First-principles data

r²SCAN gives rhombohedral TaSr3NaO6 in R-3c, rhombohedral an atomic volume of 14.6 Å3/atom.
r²SCAN+rVV10 gives orthorhombic Sr3SiI2 in Immm, orthorhombic a formation enthalpy of -1.25 eV atom⁻¹.
r²SCAN predicts that rhombohedral CaSiB2O6 in R-3, rhombohedral has a mass density of 3.27 g/cc, a formation energy with respect to competing phases of 68 meV atom⁻¹ and a cohesive energy of 6.52 eV atom⁻¹.
r²SCAN gives tetragonal Pd2CaKH4 in P4/mmm, tetragonal a calculated band gap E_g of 0.00 eV.
r²SCAN gives trigonal NiLaAsH in P3m1, trigonal a formation enthalpy of -1.01 eV atom⁻¹.
r²SCAN gives hexagonal Be3Sc2P4 in P63mc, hexagonal a magnetic moment per atom of 0.00 Bohr magnetons per atom.
r²SCAN gives M-diniobium pentoxide a mass density of 4.44 g/cc, a formation energy with respect to competing phases of 16 meV atom⁻¹ and a cohesive energy of 6.74 eV atom⁻¹. When Nb2O5 (I4/mmm) is measured, the density is 4.4 g/cm³ (M, X-ray density). When Nb2O5 (phase not stated) is measured, the cohesive energy is 6.79 eV per atom.
r²SCAN+rVV10 predicts that orthorhombic Al2CuKTe4 in Ama2, orthorhombic has a formation enthalpy of -0.62 eV atom⁻¹.
r²SCAN+rVV10 gives NaBa2NH2 in R-3m a magnetic moment per atom of 0.00 Bohr magnetons per atom.
derived from G₀W₀@r²SCAN (with r²SCAN's spin-orbit coupling added) predicts that demicheleite-(Cl) (bismuth thiochloride) has a calculated absolute difference between the G0W0+SOC band gap and 1.7 eV of 0.47 eV.
PBEsol, quasi-harmonic to first order predicts that tetragonal Tl2Hg2Sm3Na2 in I4/mmm, tetragonal has an average linear thermal expansion coefficient at 300 K (PBEsol) of 22.5 ppm/°C, a mode-averaged Grüneisen parameter at 300 K calculated with the PBEsol functional of 0.95 and an α_V B_T (300 K, PBEsol) of 1.46 MPa/K.
r²SCAN predicts that rhombohedral PtBaRa in R3m, rhombohedral has an ω_log (r2SCAN) of 5.6 meV and a r2SCAN product λ⟨ω²⟩ of EPC constant and mean square phonon frequency of 7 meV².